Computed values

formula & symmetry & case & theory & remark & result & experiment \\
\hline
TaNbIn₂Se₄ & P6̄m2, hexagonal & at p = 4.5 GPa & PBE & - & calculated band gap Eg 0.00 eV & - \\
PtNi7 & C2/m & - & PBEsol & - & electronic density of states near the Fermi level (within about 0.2 eV) 1.571 states/eV per atom; spin polarization near EF -75.33 %; maximum site-projected spin moment 0.733 μB & - \\
ordered Si₀.₅Sn₀.₅ & P6̄m2, hexagonal & - & SCAN & - & V/N 26.9 Å³/atom & - \\
MgSnS₂ & - & 2D sheet, +4% uniaxial strain along the shortest lattice vector & PBE & doubtful & hole conductivity effective mass (directional harmonic mean) 1.363 m_e & - \\
PbHfCSn & Pmm2, orthorhombic & using the PbVCSn cell parameters & LDA & doubtful & Fermi-surface average of vF 4.726 10⁵ m/s & - \\
wurtz-stannite Li₂CdSnS₄ & - & (010)-plane biaxial strain: -1.5% & PBEsol & - & conduction-band effective mass 0.26 m_e & - \\
Ti₂CSi & R3̄m, rhombohedral & at p = 2 GPa & PET-OMat-S (machine-learned potential) & - & V/N 12.9 Å³/atom & - \\
ordered Si₀.₅Ge₀.₅ & P3m1, trigonal & (0001)-plane biaxial strain: +2% & GFN1-xTB (tight binding) & - & calculated band gap Eg 0.29 eV & Si0.5Ge0.5 (alloy, amorphous): optical gap 1.43 eV (film, hydrogenated a-Si,Ge:H, about 50 at.% Ge, magnetron sputtered, Tauc plot) \\
Pb₂ZrSnSe₆ & Cm, monoclinic & +0.75% [100]/[010] shear strain & r2SCAN & - & hole conductivity effective mass (directional harmonic mean) 1.058 m_e; strain energy 0.066 meV per atom; shear stress 0.081 GPa & - \\
ordered Sn₀.₂Si₀.₃Ge₀.₅ & I4̄m2, tetragonal & (001)-plane biaxial strain: +1.2% & HSE06 & - & calculated band gap Eg 0.68 eV & - \\
K₅AgSe₃ & P6̄2m, hexagonal & (0001)-plane biaxial strain: -1.5% & HSE06@PBE & - & calculated band gap Eg 1.94 eV & - \\
Cs2RbAgF6 & Fm-3m & - & PBEsol & - & electronic density of states near the Fermi level (within about 0.2 eV) 0.971 states/eV per atom & - \\
W₂MoO₉ & P3̄m1, trigonal & +3% [0001] uniaxial strain & r2SCAN & - & average transverse strain -1.085 % & - \\
Mg₄MoN₄ & P4̄3m, cubic & - & PET-OMat-S (machine-learned potential) & - & lowest optical phonon frequency at Γ (imaginary shown as negative) 171.2 cm⁻¹ & - \\
YLuSi₂O₇ & C2, monoclinic & (001)-plane biaxial strain: +1.6% & PBE & - & V/N 13.3 Å³/atom & - \\
CsRbO & F4̄3m, cubic & - & PBEsol & without LO-TO splitting & highest-frequency Γ mode without LO–TO splitting 155 cm⁻¹ & - \\